First-principles data

| crystal | symmetry | functional | result |
|---|---|---|---|
| Sr$_{3}$PbSe$_{2}$S$_{2}$ | I4/mmm | HSE06 | calculated E$_{g}$ (direct) 2.10 eV; bandgap calculated with spin–orbit coupling (SOC) 1.34 eV; D$_{calc}$ 4.98 g/cm3; E$_{compound}$ − E$_{competing}$ phases 21 meV atom⁻¹ |
| KLaTi$_{2}$O$_{6}$ (potassium lanthanum titanium oxide) | Amm2 | HSE06 | calculated E$_{g}$ (direct) 3.68 eV |